Computed values

Within HSE06, monoclinic La2AgF8(010) (C2/m, No. 12) (16.9 Å film) is found to have a workfunction of 6.37 eV.
Within r2SCAN+SOC, monoclinic Sr4Cu2Al3(110) (C2/m, No. 12) (15.5 Å film) is found to have a workfunction of 2.59 eV.
Within vdW-DF-cx, the (11-20) surface of AlB2-type BaGa2 (P6/mmm) (4.4 Å film) is found to have a workfunction of 2.27 eV.
Within r2SCAN+rVV10, the (10-11) surface of Ta7Cr6 (R-3m) (12.6 Å film) is found to have a workfunction of 4.24 eV.
Within r²SCAN, hexagonal V4InC2Sb(11-20) (P-6m2, No. 187) (7.7 Å film) is found to have a workfunction of 4.13 eV.
Within r²SCAN, filled β-Mn-type Mo3Pt2N(001) (6.8 Å film) is found to have a workfunction of 4.65 eV.
cubic MgRuCoSi(110) (F-43m, No. 216) (12.3 Å film) was studied in vdW-DF-cx (remark: doubtful), where its workfunction equals 4.09 eV.
Within HISS, orthorhombic TaNb2Ru5(100) (Pbam, No. 55) (10.8 Å film) is found to have a workfunction of 4.03 eV.
Within PBEsol, rhombohedral Au4In2Sb(0001) (R-3m, No. 166) (13.2 Å film) is found to have a workfunction of 4.43 eV.
The (110) surface of Mg2Rh (I4/mmm) (4.5 Å film) was studied in v2-sregTM, where its workfunction equals 4.00 eV.
The (110) surface of LiNi2Si (Fm-3m) (9.7 Å film) was studied in HSE06, where its workfunction equals 3.94 eV.
Within r2SCAN+D3(BJ)-ATM+SOC, orthorhombic Sc3InN4(100) (Pmmn, No. 59) (8.0 Å film) is found to have a workfunction of 3.70 eV.
tetragonal CoNbGe2(101) (P4/nmm, No. 129) (13.5 Å film) was studied in HSE03, where its workfunction equals 4.74 eV.
hexagonal Sc4GaAlN2(11-20) (P-6m2, No. 187) (6.4 Å film) was studied in HSE06, where its workfunction equals 2.88 eV.
An ultrathin sheet of rhombohedral Sn2Te3 (R-3m, No. 166) (3 layers) was studied in MS1, where its workfunction equals 4.81 eV.
The (100) surface of RhCu3 (I4/mmm) (7.3 Å film) was studied in r²SCAN, where its workfunction equals 4.72 eV.
Within HSE06, tetragonal Pd5Zn2Al(100) (I4/mmm, No. 139) (8.0 Å film) (remark: doubtful) is found to have a workfunction of 4.55 eV.
Within r²SCAN, the (110) surface of PtNiAl2 (Fm-3m) (6.3 Å film) is found to have a workfunction of 4.83 eV.
Within LDA, tetragonal Ba2Rh(101) (P4_2/mnm, No. 136) (7.7 Å film) is found to have a workfunction of 2.38 eV.
Within PBEsol, orthorhombic Hf3TaNi2(110) (Fmm2, No. 42) (6.6 Å film) is found to have a workfunction of 3.97 eV.
tetragonal LaNi4Si2(101) (I4/mcm, No. 140) (7.7 Å film) was studied in LDA, where its workfunction equals 3.77 eV.
The (001) surface of VW2Si6 (C222) (6.4 Å film) was studied in PBEsol, where its workfunction equals 4.40 eV.
Within r²SCAN, rhombohedral Ti2Cr2C3N(11-20) (R-3m, No. 166) (7.3 Å film) is found to have a workfunction of 4.27 eV.
Within TM, tetragonal WPtAu(100) (P4/nmm, No. 129) (4.2 Å film) is found to have a workfunction of 4.75 eV.
Within HSE06, the (11-20) surface of LiSnS2 (R-3m) (9.4 Å film) is found to have a workfunction of 4.66 eV.
Within WC, the neutral Zn vacancy in a sheet of MgZnBi (24-atom cell) (remark: doubtful) is found to have a workfunction of 4.08 eV.
hexagonal MoPt3Pd3(0001) (P6_3/m, No. 176) (4.5 Å film) was studied in r²SCAN, where its workfunction equals 5.26 eV.
The (10-11) surface of U2PN2 (P-3m1) (8.7 Å film) was studied in LDA (remark: doubtful), where its workfunction equals 2.66 eV.
Within PBEsol+SOC, trigonal Fe2Al(0001) (P-3m1, No. 164) (5.1 Å film) is found to have a workfunction of 4.53 eV.
Within r2SCAN+SOC, the neutral Mo vacancy (site 1 of 2) in a sheet of MoReS4 (36-atom cell) (remark: doubtful: a missing or small moment may come from starting with too little spin, or none) is found to have a workfunction of 5.05 eV.
Within PBEsol, the (001) surface of CoPtSi2 (P21) (4.7 Å film) is found to have a workfunction of 4.99 eV.
An ultrathin sheet of trigonal HfZrVS6 (P312, No. 149) (1 layer) was studied in LDA, where its workfunction equals 6.16 eV.